Calculated properties

Task: estimate the r2SCAN result for CuAuAl$_{4}$ in P4/mmm, tetragonal.
Answer: resistivity at 300 K of a square wire 8 nm wide in r2SCAN 18.6 μΩ cm

Q: What does r2SCAN give for LiCuSb$_{2}$Te$_{4}$ in R3m, rhombohedral?
A: The density is 5.93 g/cm³, the energy above competing phases is 41 meV/atom and the cohesive energy is 2.73 eV/atom.

Task: estimate the r2SCAN, Reuss's bound at 300 K result for LaAlTeO$_{6}$ in P312, trigonal.
Answer: Reuss bulk modulus at 300 K by r2SCAN 143.8 GPa

Q: What does HSE06 give for MnPtO$_{4}$ in P2/m, monoclinic?
A: The calculated least direct gap is 1.27 eV.

Task: estimate the r2SCAN result for Cs2SnF6 in P-3m1.
Answer: energy of formation -3.02 eV/atom

Q: What does r2SCAN give for ReAlSi in Fdd2, orthorhombic?
A: The net moment is 0.00 μB/atom.

Q: What does perturbation theory (r2SCAN) give for TlPb$_{4}$LaSe$_{6}$ in I4$_{1}$/amd, tetragonal (temperature: 600, bands: hse06, carriers: holes, doping: 19)?
A: The electronic permittivity, as AMSET was given it is 13.3.

Q: What does Boltzmann equation in PET-MAD, on a structure that the potential relaxed and DFT didn't give for Na$_{4}$Cu$_{2}$O$_{3}$ in I4$_{1}$/a, tetragonal (temperature: 300)?
A: The share of the lattice thermal conductivity that is tunnelling between modes at 300 K by the Boltzmann equation in a learned potential is 29.26 %, the share of the heat-carrying phonons' scattering that is by four-phonon collisions at 300 K by the Boltzmann equation in a learned potential is 8.3 %, the free path beyond which half of the heat is carried at 300 K by the Boltzmann equation in a learned potential is 24.3 nm, the lattice thermal conductivity along a at 300 K by the Boltzmann equation in a learned potential is 1.95 W/(m K), the lattice thermal conductivity along b at 300 K by the Boltzmann equation in a learned potential is 1.95 W/(m K) and the lattice thermal conductivity along c at 300 K by the Boltzmann equation in a learned potential is 1.54 W/(m K).

Task: estimate the r2SCAN result for CoPtO$_{2}$ in R$\bar{3}$m, rhombohedral.
Answer: bulk modulus 264 GPa

Q: What does r2SCAN give for the (2-1-19) surface of HfGeCl6 in R3?
A: The surface energy is 0.05 J/m2.

Task: estimate the r2SCAN result for K$_{2}$Na$_{2}$LiIn$_{5}$O$_{10}$ in R$\bar{3}$m, rhombohedral.
Answer: volume 12.9 Å³/atom

Q: What does r2SCAN give for the (10$\bar{1}$4) facet of TiWC$_{2}$ in R$\bar{3}$m, rhombohedral?
A: The work function is 4.07 eV.

Q: What does r2SCAN give for Ru3Pt3Ga10 in P-4n2?
A: The energy of formation is -0.50 eV/atom.

Task: estimate the r2SCAN result for HfAlCN in P3m1, trigonal.
Answer: shear modulus 140 GPa and Young's modulus 346 GPa

Q: What does r2SCAN give for alpha-ThSi2-type LaSi$_{2}$?
A: The bulk modulus is 82 GPa.

Task: estimate the r2SCAN result for ZrNbN$_{2}$ in P6$_{3}$/mmc, hexagonal.
Answer: net moment 0.00 μB/atom

Task: estimate the r2SCAN result for Na$_{3}$GaVO$_{4}$ in P3m1, trigonal.
Answer: net moment 0.00 μB/atom

Task: estimate the r2SCAN, from the optical spectrum result for Cu$_{5}$NiGa$_{2}$S$_{8}$ in I$\bar{4}$m2, tetragonal (wavelength: 555, thickness: 200).
Answer: plasma energy of the free electrons 2.10 eV

Q: What does r2SCAN, for the best-conducting or the mean polarisation give for LaTa$_{2}$O$_{6}$ in P4/mmm, tetragonal?
A: The energy of the lowest plasmon for the best-conducting or the mean polarisation is 1.85 eV.

Q: What does r2SCAN give for ordered ScSe$_{0.25}$S$_{0.75}$ in Pm$\bar{3}$m, cubic?
A: The density is 4.01 g/cm³, the energy above competing phases is 62 meV/atom, the cohesive energy is 5.45 eV/atom and the states at Fermi level is 0.54 per eV per atom.

Task: estimate the r2SCAN result for the (210) facet of CsCdBr$_{2}$Cl in P4/mmm, tetragonal.
Answer: surface energy 0.20 J/m2

Task: estimate the r2SCAN result for Si$_{19}$As$_{6}$H$_{6}$F$_{4}$ in P3, trigonal (remark: without LO-TO splitting).
Answer: top optical phonon 2230 cm-1

Q: What does r2SCAN give for Sr$_{2}$LaBiAlO$_{4}$ in P4/nmm, tetragonal?
A: The energy of formation is -2.86 eV/atom.

Task: estimate the r2SCAN result for the (01-12) surface of Ni4AlSi3 in R3 (no spin).
Answer: surface energy 1.47 J/m2

Task: estimate the Boltzmann equation in r2SCAN result for MgCo$_{2}$O$_{4}$ in P4$_{1}$22, tetragonal.
Answer: share of the lattice thermal conductivity that is tunnelling between modes at 300 K by the Boltzmann equation in r2SCAN 1.54 % and mean width of the phonons, as a share of their frequency, at 300 K by the Boltzmann equation in r2SCAN 0.58 %

Task: estimate the r2SCAN result for the (105) facet of BaRh$_{2}$Sb$_{2}$ in I4/mmm, tetragonal.
Answer: work function 3.18 eV

Q: What does r2SCAN give for Ag$_{3}$PS$_{4}$ in Pmn2$_{1}$, orthorhombic?
A: The bulk modulus is 44 GPa.

Q: What does HSE06 give for ordered Mg$_{0.2}$Zn$_{0.8}$Se in P3m1, trigonal?
A: The calculated least direct gap is 2.45 eV, the calculated band gap with spin-orbit coupling is 2.31 eV, the density is 4.75 g/cm³ and the energy above competing phases is 11 meV/atom.

Task: estimate the r2SCAN+U result for AlO3Ti in C2, monoclinic.
Answer: largest atomic moment 0.64 μB, magnetisation 0.00 T and lead of parallel spins over the best other order -29 meV per magnetic atom

Task: estimate the HSE06 result for Lu$_{3}$YO$_{6}$ in Ia$\bar{3}$, cubic.
Answer: calculated least direct gap 5.53 eV

Q: What does PBEsol give for BaTaO3 in Pm-3m?
A: The shear modulus is 98 GPa and the Young's modulus is 253 GPa.

Q: What does derived from AMSET without the carriers' screening of phonons (r2SCAN's bands fitted to HSE06's, with spin-orbit coupling), and from the phonons' Boltzmann equation (r2SCAN) give for CdSbP in P41212 (temperature: 300)?
A: The peak figure of merit with electrons at 600 K for the lattice scaled from 300 K is 0.71.